DFT results

Crystal; Symmetry; Case; Method; Result
LaMg4Pd; Cmcm; spin-orbit: if heavy; DFT-r2SCAN; line resistivity at 8 nm linewidth and 300 K (square cross-section, r2SCAN with any spin-orbit coupling correction) 37.7 μΩ-cm
Pr3As2S; Immm; -; DFT-r2SCAN; "line resistivity at 8 nm linewidth and 300 K (square cross-section, r2SCAN with any spin-orbit coupling correction) 39.3 μΩ-cm; Drude scattering time τ at 300 K 13.8 fs; phonon contribution to the resistivity at 77 K from Ziman's formula with the r2SCAN functional and any spin-orbit coupling (SOC) correction 3.32 μΩ-cm; intraband plasma energy at the r2SCAN level 4.08 eV; phonon-limited TCR at 300 K (r2SCAN, including any SOC correction) 0.361 % per K; ratio of worst-direction to best-direction resistivity in r2SCAN, after any SOC correction 1.06"
FeB-type zirconium monogermanide; -; -; DFT-r2SCAN; "line resistivity at 8 nm linewidth and 300 K (square cross-section, r2SCAN with any spin-orbit coupling correction) 71.5 μΩ-cm; Drude momentum relaxation time of electrons at 300 K in r2SCAN, with any spin-orbit coupling correction included 32.4 fs; phonon contribution to the resistivity at 77 K from Ziman's formula with the r2SCAN functional and any spin-orbit coupling (SOC) correction 3.65 μΩ-cm; r2SCAN plasma energy including any spin-orbit correction 2.37 eV; phonon-limited TCR at 300 K (r2SCAN, including any SOC correction) 0.370 % per K; resistivity anisotropy ρ_max/ρ_min 1.14"
Li2RhGa; F-43m; -; DFT-r2SCAN; "line resistivity at 8 nm linewidth and 300 K (square cross-section, r2SCAN with any spin-orbit coupling correction) 22.3 μΩ-cm; Drude scattering time τ at 300 K 13.2 fs; phonon contribution to the resistivity at 77 K from Ziman's formula with the r2SCAN functional and any spin-orbit coupling (SOC) correction 1.30 μΩ-cm; intraband plasma energy at the r2SCAN level 6.68 eV; phonon-limited TCR at 300 K (r2SCAN, including any SOC correction) 0.375 % per K; ratio of worst-direction to best-direction resistivity in r2SCAN, after any SOC correction 1.00"
Zr3ON; R-3; -; DFT-r2SCAN; "line resistivity at 8 nm linewidth and 300 K (square cross-section, r2SCAN with any spin-orbit coupling correction) 65.6 μΩ-cm; Drude momentum relaxation time of electrons at 300 K in r2SCAN, with any spin-orbit coupling correction included 7.0 fs; phonon contribution to the resistivity at 77 K from Ziman's formula with the r2SCAN functional and any spin-orbit coupling (SOC) correction 8.23 μΩ-cm; r2SCAN plasma energy including any spin-orbit correction 2.98 eV; phonon-limited TCR at 300 K (r2SCAN, including any SOC correction) 0.407 % per K; ratio of worst-direction to best-direction resistivity in r2SCAN, after any SOC correction 1.89"
Nb2MoB2; P4/mbm; -; DFT-r2SCAN; "line resistivity at 8 nm linewidth and 300 K (square cross-section, r2SCAN with any spin-orbit coupling correction) 26.7 μΩ-cm; Drude scattering time τ at 300 K 20.4 fs; phonon contribution to the resistivity at 77 K from Ziman's formula with the r2SCAN functional and any spin-orbit coupling (SOC) correction 1.44 μΩ-cm; intraband plasma energy at the r2SCAN level 3.51 eV; phonon-limited TCR at 300 K (r2SCAN, including any SOC correction) 0.429 % per K; ratio of worst-direction to best-direction resistivity in r2SCAN, after any SOC correction 1.73"
Sc2AsSe; P63/mmc; -; DFT-r2SCAN; "line resistivity at 8 nm linewidth and 300 K (square cross-section, r2SCAN with any spin-orbit coupling correction) 31.9 μΩ-cm; Drude momentum relaxation time of electrons at 300 K in r2SCAN, with any spin-orbit coupling correction included 14.1 fs; ρph(77 K) from Ziman's resistivity formula 2.99 μΩ-cm; r2SCAN plasma energy including any spin-orbit correction 3.61 eV; phonon-limited TCR at 300 K (r2SCAN, including any SOC correction) 0.381 % per K; ratio of worst-direction to best-direction resistivity in r2SCAN, after any SOC correction 3.84"
V2GaC; P63/mmc; -; DFT-r2SCAN; "line resistivity at 8 nm linewidth and 300 K (square cross-section, r2SCAN with any spin-orbit coupling correction) 26.8 μΩ-cm; Drude momentum relaxation time of electrons at 300 K in r2SCAN, with any spin-orbit coupling correction included 14.0 fs; phonon contribution to the resistivity at 77 K from Ziman's formula with the r2SCAN functional and any spin-orbit coupling (SOC) correction 1.72 μΩ-cm; r2SCAN plasma energy including any spin-orbit correction 4.00 eV; phonon-limited TCR at 300 K (r2SCAN, including any SOC correction) 0.437 % per K; resistivity anisotropy ρ_max/ρ_min 2.46"
Ca2Rh3P; R-3m; -; DFT-r2SCAN; "line resistivity at 8 nm linewidth and 300 K (square cross-section, r2SCAN with any spin-orbit coupling correction) 46.2 μΩ-cm; Drude momentum relaxation time of electrons at 300 K in r2SCAN, with any spin-orbit coupling correction included 7.8 fs; ρph(77 K) from Ziman's resistivity formula 5.99 μΩ-cm; r2SCAN plasma energy including any spin-orbit correction 4.14 eV; phonon-limited TCR at 300 K (r2SCAN, including any SOC correction) 0.360 % per K; ratio of worst-direction to best-direction resistivity in r2SCAN, after any SOC correction 1.09"
DyGa3; Pm-3m; -; DFT-r2SCAN; "line resistivity at 8 nm linewidth and 300 K (square cross-section, r2SCAN with any spin-orbit coupling correction) 28.0 μΩ-cm; Drude momentum relaxation time of electrons at 300 K in r2SCAN, with any spin-orbit coupling correction included 5.9 fs; ρph(77 K) from Ziman's resistivity formula 3.03 μΩ-cm; r2SCAN plasma energy including any spin-orbit correction 7.26 eV; phonon-limited TCR at 300 K (r2SCAN, including any SOC correction) 0.348 % per K; ratio of worst-direction to best-direction resistivity in r2SCAN, after any SOC correction 1.00"
L12 Cu3Al; -; -; DFT-r2SCAN; "line resistivity at 8 nm linewidth and 300 K (square cross-section, r2SCAN with any spin-orbit coupling correction) 12.7 μΩ-cm; Drude scattering time τ at 300 K 15.0 fs; phonon contribution to the resistivity at 77 K from Ziman's formula with the r2SCAN functional and any spin-orbit coupling (SOC) correction 0.61 μΩ-cm; intraband plasma energy at the r2SCAN level 9.05 eV; phonon-limited TCR at 300 K (r2SCAN, including any SOC correction) 0.366 % per K; ratio of worst-direction to best-direction resistivity in r2SCAN, after any SOC correction 1.00"
ScTi3N4; Pm-3m; -; DFT-r2SCAN; "line resistivity at 8 nm linewidth and 300 K (square cross-section, r2SCAN with any spin-orbit coupling correction) 24.9 μΩ-cm; Drude momentum relaxation time of electrons at 300 K in r2SCAN, with any spin-orbit coupling correction included 5.6 fs; phonon contribution to the resistivity at 77 K from Ziman's formula with the r2SCAN functional and any spin-orbit coupling (SOC) correction 1.53 μΩ-cm; r2SCAN plasma energy including any spin-orbit correction 6.80 eV; phonon-limited temperature coefficient of resistivity α (300 K) 0.433 % per K; ratio of worst-direction to best-direction resistivity in r2SCAN, after any SOC correction 1.00"
RbGa7; R-3m; -; DFT-r2SCAN; "line resistivity at 8 nm linewidth and 300 K (square cross-section, r2SCAN with any spin-orbit coupling correction) 116.3 μΩ-cm; Drude momentum relaxation time of electrons at 300 K in r2SCAN, with any spin-orbit coupling correction included 6.8 fs; phonon contribution to the resistivity at 77 K from Ziman's formula with the r2SCAN functional and any spin-orbit coupling (SOC) correction 22.76 μΩ-cm; r2SCAN plasma energy including any spin-orbit correction 2.53 eV; phonon-limited TCR at 300 K (r2SCAN, including any SOC correction) 0.348 % per K; resistivity anisotropy ρ_max/ρ_min 15.01"
YB2C2; P4/mbm; -; DFT-r2SCAN; "line resistivity at 8 nm linewidth and 300 K (square cross-section, r2SCAN with any spin-orbit coupling correction) 34.7 μΩ-cm; Drude scattering time τ at 300 K 10.6 fs; phonon contribution to the resistivity at 77 K from Ziman's formula with the r2SCAN functional and any spin-orbit coupling (SOC) correction 1.11 μΩ-cm; intraband plasma energy at the r2SCAN level 5.22 eV; phonon-limited TCR at 300 K (r2SCAN, including any SOC correction) 0.482 % per K; ratio of worst-direction to best-direction resistivity in r2SCAN, after any SOC correction 1.03"
CaNi2Al; P63/mmc; -; DFT-r2SCAN; "line resistivity at 8 nm linewidth and 300 K (square cross-section, r2SCAN with any spin-orbit coupling correction) 14.0 μΩ-cm; Drude momentum relaxation time of electrons at 300 K in r2SCAN, with any spin-orbit coupling correction included 14.5 fs; phonon contribution to the resistivity at 77 K from Ziman's formula with the r2SCAN functional and any spin-orbit coupling (SOC) correction 1.70 μΩ-cm; r2SCAN plasma energy including any spin-orbit correction 5.56 eV; phonon-limited TCR at 300 K (r2SCAN, including any SOC correction) 0.364 % per K; ratio of worst-direction to best-direction resistivity in r2SCAN, after any SOC correction 4.48"
molybdenum monoarsenide (MoAs); P-6m2; -; DFT-r2SCAN; "line resistivity at 8 nm linewidth and 300 K (square cross-section, r2SCAN with any spin-orbit coupling correction) 21.7 μΩ-cm; Drude momentum relaxation time of electrons at 300 K in r2SCAN, with any spin-orbit coupling correction included 13.5 fs; ρph(77 K) from Ziman's resistivity formula 1.80 μΩ-cm; r2SCAN plasma energy including any spin-orbit correction 4.99 eV; phonon-limited TCR at 300 K (r2SCAN, including any SOC correction) 0.377 % per K; ratio of worst-direction to best-direction resistivity in r2SCAN, after any SOC correction 1.34"